DFT results

| Formula | Symmetry | Case | Theory | Remark | Substitution energy [eV] |
|---|---|---|---|---|---|
| ordered PbS<sub>0.5</sub>Te<sub>0.5</sub> | P1 | Se<sub>S</sub> (site 2 of 3), 1 in 6 | hybrid DFT (HSE06) | doubtful: it includes the strain energy of another functional's geometry | -0.19 |